Calculated properties

| Compound | Symmetry | Functional | Result | measured |
|---|---|---|---|---|
| InWO4 | Cmmm | r2SCAN+U | site moments (W) 0.45 μB | - |
| C2 Ni1 Pr1 | No. 38 | r2SCAN | unscreened plasma energy of free electrons 3.17 eV; least unscreened plasma energy over polarisations 2.42 eV; lowest plasmon 15.12 eV; interband onset 0.51 eV; sunlight absorbed by an opaque piece 59 %; daylight through a 10 nm film 38 % | - |
| Ge3 Se2 Te1 | No. 36 | r2SCAN+rVV10 | energy above hull 149 meV/atom; cohesive energy 3.38 eV/atom; density 4.54 g/cm³; formation energy with spin-orbit coupling -0.031 eV/atom | - |
| α-Cu2P2O7 | - | r2SCAN | shear modulus 48.6 GPa; Young's modulus 124 GPa; Poisson ratio 0.28; density 4.06 g/cm³; hydrostatic bulk modulus 68.7 GPa; universal anisotropy index 3.5 | density 4.15 g/cm³ |
| Cs3 Ga1 Li2 Mo4 O16 | No. 122 | r2SCAN shifted to the HSE06 gap | onset of direct absorption at 1 per μm 5.78 eV; theoretical onset above band gap 0.04 eV; onset of direct absorption at 10 per μm 5.98 eV; direct absorption at 589 nm 0.00 per μm; efficiency of an ideal solar cell 0.5 μm thick by direct absorption 0.0 % | - |
| TaAlGe | Fdd2 | r2SCAN | interband ε2 (0.5 eV) 18; interband ε2 (0.75 eV) 16; interband ε2 (1 eV) 17; interband ε2 (1.25 eV) 15; interband ε2 (1.5 eV) 17; interband ε2 (2 eV) 22 | - |
| MgCuP | P-62m | r2SCAN | shear modulus 53.9 GPa; Young's modulus 138 GPa; Poisson ratio 0.28; density 4.51 g/cm³; hydrostatic bulk modulus 102 GPa; universal anisotropy index 0.35 | - |
| O2 W1 | No. 225 | r2SCAN+U | elastic constant (C11) 635 GPa; elastic constant (C12) 142 GPa; elastic constant (C44) 159 GPa | - |
| BaCuAs | P213 | r2SCAN+rVV10 | electron density of states mass 2.6 m_e; effective density of conduction states at 300 K 1.1e+20 per cm³; distance to the next conduction band 0.00 eV; hole mass 1.0 m_e; hole density of states mass 4.3 m_e; effective density of valence states at 300 K 2.2e+20 per cm³ | - |
| Ba1 F8 Hf1 Na2 | No. 10 | r2SCAN shifted to the HSE06 gap | onset of direct absorption at 1 per μm 7.95 eV; theoretical onset above band gap 0.75 eV; onset of direct absorption at 10 per μm 9.40 eV; direct absorption at 589 nm 0.00 per μm; efficiency of an ideal solar cell 0.5 μm thick by direct absorption 0.0 % | - |
| C6H4O2NCl | P-1 | r2SCAN+rVV10 | mean Bader charge (C) 0.49 e; mean Bader charge (H) 0.25 e; mean Bader charge (O) -1.23 e; mean Bader charge (N) -1.33 e; mean Bader charge (Cl) -0.17 e | - |
| Cu1 Pd6 Ta1 | No. 123 | r2SCAN | elastic constant (C11) 301 GPa; elastic constant (C12) 114 GPa; elastic constant (C13) 172 GPa; elastic constant (C33) 260 GPa; elastic constant (C44) 113 GPa; elastic constant (C66) 33.6 GPa | - |